Relaxed structures from a DFT study of Ga on P's site at the In core of the 90° Shockley partial in InP (F-43m)

They can include metastable forms and reference structures, such as a clean host or a free molecule. Learned potentials proposed many of the starting structures, and made any amorphous part.

The defect in the dipole's cell (GaIn288P287), relaxed in r2SCAN:
576
Lattice="20.4103 -20.5032 0.021 22.9027 20.5032 -0.0398 0 0 16.707" pbc="T T T"
In 23.603 -16.644 0.014
P 11.43 -10.692 0.042
P 18.674 -10.674 0.006
In 21.087 -9.818 0.004
P 21.138 -7.259 0.004
P 28.302 -7.267 0.001
In 23.547 -6.398 0.001
In 30.701 -6.434 0.023
P 30.78 -3.868 0.009
P 37.682 -3.934 0.002
P 16.514 -3.844 0.005
P 23.7 -3.837 -0.003
In 3.913 -2.972 0.024
In 18.951 -2.984 0.004
P 19.381 -0.45 -0.004
In 1.091 0.433 0.006
In 8.202 0.416 0.035
P 36.875 2.934 -0.003
P 22.08 2.991 -0.009
In 17.38 3.899 -0.007
In 24.495 3.866 -0.012
P 17.442 6.442 0.004
P 24.603 6.421 -0.005
P 31.886 6.354 0.043
In 34.313 7.236 0.005
In 19.832 7.28 -0.004
In 27.023 7.266 0
P 12.646 9.789 -0.014
P 19.839 9.83 0.004
P 27.055 9.827 -0.007
In 15.039 10.623 0.032
In 22.233 10.69 -0.009
In 29.477 10.683 0.002
P 22.177 13.247 -0.014
P 29.443 13.248 -0.021
In 17.387 14.021 -0.002
In 24.582 14.098 -0.022
P 24.416 16.655 -0.031
In 19.625 17.492 -0.026
P 3.516 -0.432 0.065
In 31.868 3.778 0.116
P 15.002 13.171 0.089
In 14.559 0.591 0.186
In 33.18 -3.09 0.289
P 33.929 -0.619 0.903
In 12.063 0.59 1.45
P 36 -0.633 1.743
P 12.741 -3.715 1.913
In 12.673 -6.294 2.025
P 30.055 -0.5 2.007
In 25.397 0.447 1.991
In 40.84 0.45 2.042
P 11.426 3.033 2.006
In 6.756 3.895 2.031
In 13.787 3.938 2.045
In 9.065 7.278 2.028
P 17.62 -17.506 2.09
In 20.03 -16.645 2.096
P 19.91 -14.092 2.093
P 27.081 -14.062 2.066
In 15.03 -13.263 2.101
In 22.315 -13.235 2.093
P 15.038 -10.685 2.098
P 22.284 -10.68 2.088
P 29.446 -10.683 2.076
In 31.856 -9.904 2.088
In 10.215 -9.751 2.111
In 17.465 -9.822 2.098
In 24.684 -9.821 2.088
P 31.841 -7.365 2.093
P 17.521 -7.257 2.103
P 24.722 -7.266 2.085
P 10.223 -7.157 2.091
In 19.946 -6.402 2.095
In 27.121 -6.423 2.085
P 27.231 -3.865 2.075
P 5.221 -3.817 2.092
P 20.112 -3.843 2.104
In 36.505 -3.146 2.103
In 22.533 -2.966 2.083
In 29.624 -3.04 2.094
In 7.647 -2.916 2.086
In 15.278 -2.929 2.051
P 15.91 -0.442 2.115
P 22.959 -0.427 2.06
In 4.78 0.435 2.125
In 18.284 0.425 2.106
P 4.39 2.981 2.067
P 18.51 2.982 2.082
P 25.715 2.994 2.063
In 35.544 3.718 2.086
In 28.168 3.827 2.073
In 20.902 3.853 2.083
P 35.512 6.312 2.08
P 21.007 6.411 2.086
P 28.247 6.395 2.082
P 13.839 6.473 2.08
In 30.68 7.244 2.132
In 16.244 7.259 2.093
In 23.407 7.28 2.085
P 16.243 9.805 2.116
P 23.437 9.84 2.082
P 30.707 9.826 2.096
In 18.633 10.658 2.094
In 25.849 10.697 2.08
P 18.581 13.211 2.095
P 25.811 13.26 2.071
In 20.967 14.082 2.078
In 28.23 14.122 2.07
P 20.824 16.638 2.063
In 23.208 17.51 2.061
P 22.832 20.057 2.051
In 34.221 -6.545 2.223
P 7.237 -0.38 2.242
P 33.035 2.882 2.254
P 34.159 -4.006 2.41
In 32.354 0.415 2.655
P 12.319 -0.419 3.849
In 28.836 0.43 4.038
In 37.078 0.422 3.992
In 11.65 -2.887 4.085
P 26.455 -0.439 4.13
P 39.556 -0.441 4.056
P 14.924 2.972 4.118
P 7.874 3.092 4.139
In 39.286 3.84 4.131
In 10.267 3.929 4.107
P 10.254 6.473 4.117
P 24.445 16.651 4.143
In 19.623 17.523 4.135
P 21.227 -17.518 4.181
In 23.627 -16.659 4.182
P 16.277 -14.105 4.181
P 23.504 -14.105 4.178
In 25.899 -13.251 4.171
In 18.696 -13.245 4.179
P 11.416 -10.664 4.197
P 18.679 -10.687 4.177
P 25.852 -10.7 4.173
In 28.249 -9.874 4.168
In 13.833 -9.76 4.173
In 21.091 -9.828 4.176
P 21.144 -7.271 4.174
P 28.247 -7.333 4.174
P 13.856 -7.176 4.153
In 30.659 -6.596 4.187
In 16.309 -6.362 4.183
In 23.548 -6.403 4.171
In 9.031 -6.236 4.197
P 30.639 -4.073 4.166
P 37.692 -3.909 4.205
P 16.426 -3.798 4.188
P 23.699 -3.848 4.165
P 9.058 -3.626 4.196
In 3.952 -2.987 4.185
In 18.898 -2.963 4.177
In 26.1 -2.985 4.161
P 3.542 -0.445 4.174
P 19.369 -0.433 4.232
In 1.133 0.435 4.151
In 14.718 0.399 4.191
In 21.799 0.437 4.175
P 29.362 2.95 4.184
P 22.092 2.989 4.164
P 36.85 2.963 4.151
In 17.314 3.829 4.162
In 24.508 3.858 4.154
P 17.409 6.389 4.18
P 24.619 6.421 4.165
P 31.881 6.356 4.245
In 19.804 7.248 4.173
In 34.309 7.248 4.165
In 12.651 7.283 4.167
In 27.038 7.283 4.167
P 12.637 9.823 4.174
P 19.828 9.805 4.177
P 27.081 9.852 4.166
In 15.046 10.608 4.211
In 22.224 10.676 4.171
In 29.503 10.736 4.176
P 22.175 13.235 4.164
P 29.507 13.319 4.16
In 17.389 14.038 4.189
In 24.578 14.093 4.159
In 31.853 3.777 4.334
P 15.022 13.148 4.265
In 8.364 0.572 4.381
In 32.924 -3.128 4.489
P 32.255 -0.639 5.129
In 10.853 0.582 5.659
P 30.177 -0.634 5.949
P 36.117 -0.506 6.136
In 40.81 0.434 6.144
P 20.12 -3.848 6.244
In 29.584 -3.127 6.239
In 25.368 0.462 6.245
P 11.431 3.035 6.174
In 20.894 3.84 6.248
In 13.823 3.854 6.221
In 28.134 3.858 6.245
P 13.833 6.412 6.238
P 35.56 6.399 6.247
In 9.065 7.274 6.217
P 25.802 13.242 6.247
In 20.968 14.09 6.248
P 20.822 16.649 6.222
In 23.208 17.521 6.218
P 22.84 20.072 6.188
P 17.597 -17.517 6.261
In 20.014 -16.658 6.264
P 19.9 -14.102 6.269
P 27.08 -14.067 6.272
In 15.072 -13.219 6.267
In 22.307 -13.245 6.265
P 15.055 -10.654 6.254
P 22.276 -10.689 6.266
P 29.447 -10.682 6.259
In 31.851 -9.881 6.287
In 10.217 -9.753 6.29
In 17.48 -9.812 6.261
In 24.675 -9.83 6.259
P 17.533 -7.254 6.252
P 24.708 -7.277 6.263
P 31.841 -7.341 6.299
P 10.223 -7.158 6.296
In 27.109 -6.452 6.265
In 19.956 -6.402 6.259
In 12.672 -6.294 6.271
P 27.194 -3.898 6.262
P 5.2 -3.848 6.279
P 12.728 -3.709 6.28
In 36.496 -3.053 6.276
In 22.54 -2.975 6.252
In 7.614 -2.926 6.317
In 15.246 -2.913 6.304
P 6.991 -0.439 6.322
P 22.965 -0.437 6.259
In 4.621 0.429 6.301
In 18.128 0.431 6.306
P 4.38 2.986 6.259
P 18.488 2.978 6.254
P 25.696 3.006 6.253
In 35.637 3.841 6.275
In 6.757 3.887 6.253
P 21.002 6.401 6.258
P 28.237 6.418 6.263
In 16.229 7.242 6.269
In 23.405 7.267 6.252
In 30.667 7.271 6.309
P 16.239 9.792 6.297
P 23.435 9.827 6.257
P 30.702 9.845 6.274
In 18.632 10.644 6.265
In 25.846 10.681 6.255
P 18.589 13.196 6.266
In 28.219 14.099 6.25
In 34.232 -6.535 6.368
P 15.667 -0.376 6.412
P 33.219 2.938 6.431
P 34.183 -3.992 6.486
In 33.841 0.463 6.823
P 10.583 -0.433 8.045
In 29.133 0.434 8.191
In 37.355 0.402 8.166
In 25.893 -13.201 8.345
P 25.871 -10.652 8.349
In 28.276 -9.822 8.345
P 13.901 -7.229 8.328
In 16.341 -6.395 8.347
P 16.519 -3.844 8.326
P 23.7 -3.837 8.346
In 3.917 -2.973 8.346
In 18.955 -2.984 8.339
In 26.105 -2.96 8.342
In 11.289 -2.9 8.312
P 39.739 -0.455 8.277
P 19.381 -0.449 8.338
P 26.649 -0.434 8.259
In 21.781 0.443 8.326
P 36.875 2.933 8.344
P 7.935 2.991 8.322
P 22.08 2.992 8.34
P 29.394 2.974 8.311
P 15.008 3.111 8.333
In 10.298 3.9 8.274
In 17.384 3.902 8.348
In 24.495 3.867 8.339
In 39.287 3.855 8.322
P 10.254 6.446 8.299
P 24.603 6.421 8.347
In 12.657 7.249 8.325
In 34.312 7.239 8.339
In 19.834 7.281 8.348
P 12.646 9.79 8.338
In 22.234 10.691 8.344
P 22.178 13.248 8.339
P 29.444 13.249 8.35
In 17.387 14.022 8.349
In 24.584 14.098 8.336
P 24.42 16.655 8.311
In 19.625 17.492 8.317
P 21.209 -17.517 8.356
In 23.603 -16.644 8.353
P 16.278 -14.09 8.36
P 23.505 -14.088 8.354
In 18.697 -13.234 8.358
P 11.428 -10.688 8.362
P 18.674 -10.674 8.356
In 13.846 -9.798 8.35
In 21.088 -9.818 8.353
P 21.139 -7.259 8.353
P 28.302 -7.267 8.354
In 8.961 -6.376 8.424
In 23.548 -6.398 8.352
In 30.701 -6.434 8.376
P 30.78 -3.868 8.363
P 37.682 -3.934 8.35
P 3.514 -0.434 8.416
In 1.089 0.433 8.351
In 8.197 0.419 8.38
P 17.443 6.445 8.357
P 31.885 6.355 8.391
In 27.023 7.267 8.355
P 19.84 9.832 8.356
P 27.055 9.828 8.351
In 15.04 10.623 8.384
In 29.477 10.683 8.37
P 15.002 13.172 8.441
P 8.845 -3.803 8.511
In 14.563 0.596 8.545
In 31.867 3.779 8.466
In 33.18 -3.09 8.642
P 33.93 -0.619 9.255
In 12.076 0.608 9.825
P 36.002 -0.63 10.095
P 12.838 -3.712 10.27
In 25.395 0.444 10.343
P 17.615 -17.505 10.441
In 20.024 -16.642 10.445
P 19.907 -14.089 10.445
P 27.08 -14.056 10.419
In 22.312 -13.231 10.44
P 15.037 -10.686 10.446
P 22.282 -10.676 10.439
P 29.446 -10.679 10.429
In 31.857 -9.902 10.441
In 17.463 -9.821 10.447
In 24.683 -9.82 10.44
P 31.842 -7.363 10.446
P 24.721 -7.265 10.439
In 19.947 -6.402 10.444
In 27.12 -6.423 10.438
In 12.678 -6.292 10.388
P 27.228 -3.865 10.429
P 20.111 -3.842 10.446
In 22.532 -2.967 10.431
In 29.623 -3.041 10.447
In 15.336 -2.925 10.395
P 30.053 -0.501 10.36
P 22.957 -0.427 10.409
In 40.834 0.451 10.39
P 4.373 3.015 10.425
P 11.432 3.049 10.363
P 18.519 2.988 10.434
P 25.713 2.99 10.415
In 35.544 3.717 10.432
In 28.166 3.821 10.425
In 6.753 3.9 10.385
In 13.796 3.947 10.399
In 20.909 3.856 10.434
P 35.51 6.31 10.419
P 21.008 6.412 10.438
P 28.244 6.386 10.435
P 13.843 6.481 10.433
In 9.063 7.282 10.381
In 16.248 7.264 10.446
In 23.407 7.278 10.438
P 23.433 9.837 10.436
In 18.633 10.66 10.446
In 25.844 10.692 10.439
P 18.579 13.212 10.447
P 25.806 13.254 10.429
In 20.964 14.082 10.429
P 20.812 16.638 10.408
In 23.192 17.513 10.396
P 22.825 20.061 10.396
In 15.029 -13.264 10.45
In 10.231 -9.8 10.46
P 17.522 -7.256 10.451
P 10.258 -7.236 10.464
P 5.119 -3.839 10.465
In 36.508 -3.144 10.455
P 15.934 -0.432 10.463
In 18.302 0.431 10.454
In 4.725 0.478 10.487
In 30.678 7.232 10.486
P 16.243 9.809 10.468
P 30.71 9.807 10.453
In 28.234 14.097 10.455
In 34.222 -6.543 10.576
In 7.445 -2.804 10.561
P 7.182 -0.284 10.6
P 33.034 2.88 10.604
P 34.161 -4.005 10.763
In 32.353 0.414 11.006
P 12.406 -0.371 12.21
In 37.078 0.425 12.346
In 11.732 -2.825 12.418
P 39.556 -0.438 12.41
In 28.833 0.426 12.392
P 21.212 -17.511 12.534
In 23.604 -16.633 12.537
P 16.273 -14.103 12.534
P 23.497 -14.085 12.532
In 18.693 -13.243 12.532
In 25.899 -13.247 12.525
P 11.43 -10.703 12.549
P 18.675 -10.684 12.531
P 25.852 -10.696 12.527
In 28.249 -9.872 12.522
In 13.835 -9.767 12.526
In 21.088 -9.826 12.529
P 21.141 -7.269 12.528
P 28.247 -7.33 12.528
P 13.871 -7.184 12.506
In 30.659 -6.595 12.541
In 16.318 -6.361 12.536
In 23.545 -6.402 12.525
P 30.64 -4.072 12.52
P 16.459 -3.799 12.541
P 23.692 -3.846 12.52
In 3.853 -2.984 12.539
In 18.918 -2.964 12.53
In 26.095 -2.986 12.515
P 3.505 -0.435 12.529
P 26.45 -0.44 12.483
In 1.105 0.442 12.505
In 14.774 0.437 12.547
In 21.804 0.435 12.529
P 29.359 2.944 12.537
P 14.949 3.001 12.472
P 22.092 2.986 12.518
P 36.845 2.967 12.503
P 7.88 3.123 12.495
In 17.333 3.846 12.516
In 39.282 3.841 12.484
In 10.274 3.949 12.463
In 24.507 3.851 12.508
P 17.416 6.401 12.533
P 24.612 6.411 12.519
P 10.258 6.489 12.471
In 34.315 7.222 12.518
In 12.656 7.291 12.521
In 19.81 7.253 12.526
In 27.029 7.265 12.52
P 12.64 9.83 12.527
P 19.826 9.807 12.531
P 27.067 9.827 12.52
In 22.22 10.674 12.525
In 29.489 10.704 12.531
P 22.164 13.23 12.518
P 29.518 13.265 12.517
In 17.389 14.041 12.542
In 24.566 14.084 12.513
P 24.374 16.639 12.495
In 19.623 17.525 12.487
In 9.062 -6.266 12.568
P 37.692 -3.907 12.558
Ga 9.252 -3.655 12.554
P 19.378 -0.432 12.586
P 31.882 6.344 12.598
In 15.049 10.613 12.565
P 15.023 13.152 12.618
In 8.371 0.606 12.734
In 31.851 3.768 12.687
In 32.925 -3.128 12.843
P 32.255 -0.638 13.482
In 10.874 0.579 13.981
P 30.177 -0.634 14.303
In 7.408 -2.838 14.531
P 36.12 -0.504 14.493
In 40.804 0.435 14.503
P 11.434 3.037 14.523
P 17.591 -17.516 14.617
In 20.007 -16.655 14.623
P 19.897 -14.099 14.625
P 27.079 -14.061 14.628
In 15.07 -13.221 14.624
In 22.303 -13.241 14.625
P 15.054 -10.656 14.612
P 22.274 -10.684 14.622
P 29.448 -10.68 14.613
In 31.852 -9.88 14.642
In 17.479 -9.811 14.618
In 24.674 -9.828 14.613
P 10.264 -7.253 14.643
P 17.534 -7.253 14.611
P 24.706 -7.275 14.617
In 27.108 -6.451 14.619
In 19.956 -6.401 14.616
In 12.68 -6.297 14.617
P 5.086 -3.87 14.618
P 27.192 -3.897 14.615
P 20.118 -3.846 14.611
P 12.814 -3.712 14.613
In 29.583 -3.127 14.593
In 36.5 -3.052 14.631
In 22.537 -2.976 14.612
P 22.963 -0.438 14.617
In 4.575 0.471 14.646
In 25.366 0.459 14.601
P 4.364 3.019 14.608
P 18.495 2.981 14.61
P 25.694 3.002 14.608
In 20.899 3.841 14.604
In 35.637 3.839 14.635
In 6.752 3.893 14.609
In 13.825 3.859 14.573
In 28.132 3.851 14.6
P 13.835 6.416 14.592
P 21.002 6.401 14.613
P 28.233 6.408 14.617
P 35.559 6.396 14.613
In 16.231 7.244 14.624
In 9.065 7.277 14.573
In 23.404 7.264 14.606
P 23.429 9.823 14.61
P 30.705 9.824 14.626
In 18.631 10.644 14.62
In 25.839 10.674 14.605
P 18.587 13.196 14.621
P 25.794 13.235 14.597
In 20.964 14.09 14.604
In 28.219 14.075 14.575
P 20.809 16.649 14.583
In 23.19 17.525 14.588
P 22.832 20.076 14.551
In 10.236 -9.813 14.651
P 31.842 -7.339 14.653
In 34.233 -6.533 14.722
In 15.294 -2.912 14.665
P 6.946 -0.35 14.668
In 18.144 0.435 14.664
In 30.665 7.256 14.664
P 16.239 9.794 14.651
P 34.185 -3.99 14.841
P 15.692 -0.371 14.771
P 33.218 2.936 14.787
In 33.841 0.461 15.178
P 10.58 -0.434 16.363
In 29.134 0.434 16.546
In 37.355 0.403 16.527
P 8.84 -3.805 16.573
In 11.29 -2.904 16.555
P 39.739 -0.455 16.638
P 26.65 -0.434 16.615
In 10.298 3.895 16.623
P 21.209 -17.517 16.711
P 16.277 -14.09 16.717
P 23.505 -14.088 16.713
In 18.697 -13.234 16.716
In 25.892 -13.2 16.701
P 25.871 -10.651 16.703
In 13.846 -9.799 16.71
In 28.276 -9.822 16.699
P 13.902 -7.231 16.685
In 8.96 -6.375 16.677
In 16.341 -6.395 16.707
In 26.105 -2.96 16.697
In 21.78 0.443 16.686
P 7.934 2.988 16.673
P 29.394 2.974 16.667
P 15.004 3.107 16.686
In 39.286 3.855 16.681
P 10.254 6.442 16.653
In 12.656 7.247 16.679
